rhombohedral NbO6Sc2Sr (space group R32), at 4.5 GPa by DFT (PBEsol) → unit-cell edge length a 5.587 Å, length of lattice vector c 13.41 Å, D_calc 5.035 g/cm³, average nearest-neighbor distance 1.994 Å, minimum distance from Sc to its nearest neighbors 1.977 Å, maximum first-shell Sc–neighbour separation r_max 2.182 Å
rhombohedral ordered LiTa0.5Nb0.5O3 (space group R3) by DFT (PBE) (remark: doubtful: it includes the strain energy of another functional's geometry) → ΔEf -2.67 eV per atom
tetragonal CuLi2NiO4 (space group I-4m2) by PBE+U → density of states within about 0.2 eV of the Fermi energy 0.273 states/eV per atom
Si3GeP4SeO (space group P1) by DFT (PBE) → me* 0.35 m0
tetragonal C2Mn5ScSn2 (space group I4/mmm), +1.5% biaxial strain in the (110) plane by DFT (PBE) (remark: doubtful) → density of states within about 0.2 eV of the Fermi energy 0.792 states/eV per atom
HfZrO4 (space group P-4m2), +2% biaxial strain in the (001) plane by DFT (PBE) (remark: without LO-TO splitting) → highest Γ-point phonon frequency 614 cm-1
SnSi11 (space group P3m1), -1.5% biaxial strain in the (0001) plane by r2SCAN meta-GGA → unit-cell edge length a 3.832 Å, length of lattice vector c 19.47 Å, D_calc 2.868 g/cm³, average nearest-neighbor distance 2.359 Å, minimum distance from Si to its nearest neighbors 2.340 Å, maximum first-shell Si–neighbour separation r_max 2.585 Å
In2O4Zn, isolated sheet by HSE06+D3(BJ) (remark: doubtful: this k-mesh is coarse for a metal) → work function Φ 6.84 eV
trigonal HfMoN2 (space group P-3m1), +2% biaxial strain in the (11-20) plane, other dimensions held by DFT (PBE) → density of states within about 0.2 eV of the Fermi energy 0.292 states/eV per atom, strain energy 19.38 meV per atom, avg. in-plane stress (+ = tension) 13.66 GPa
AgCu2Sb (space group P3m1) by PET-MAD-S 1.6 (machine-learned potential) → min. optical phonon freq. at Γ (imag. as negative) 24.86 cm-1
cubic BaO3Ti, -2% biaxial strain in the (111) plane by GW (G0W0 from PBE) → computed E_gap 3.04 eV [observed: unstrained BaO3Ti (Pm-3m): band gap 3.41 eV (thermal gap from high-temperature equilibrium conductivity (above 600 C), conductivity minimum vs PO2)]
HfSSe, isolated sheet, +0.8% uniaxial strain along a shortest lattice vector by MACE-MPA-0 (machine-learned potential) (remark: without LO-TO splitting) → highest Γ-point phonon frequency 289 cm-1
rhombohedral MgO6SnZn3 (space group R3m), -1% uniaxial strain along [1-100] by DFT (PBE) → atomic volume 12.3 A^3/atom
rhombohedral ordered In0.5Ga1.5O3 (space group R32) by SevenNet-l3i5 (machine-learned potential) → relative energy vs. R3 ordering 1.174 meV per atom
GaN, +1.5% biaxial strain in the (0001) plane, other dimensions held by GFN1-xTB (tight binding) → strain energy 4.198 meV per atom, avg. in-plane stress (+ = tension) 3.335 GPa
rhombohedral Al2NP (space group R3m), -0.5% uniaxial strain along [1-100] by r2SCAN meta-GGA → length of lattice vector c 17.36 Å, D_calc 2.750 g/cm³, average nearest-neighbor distance 2.022 Å, minimum distance from P to its nearest neighbors 2.242 Å, maximum first-shell P–neighbour separation r_max 2.336 Å, mean transverse normal strain 0.120 %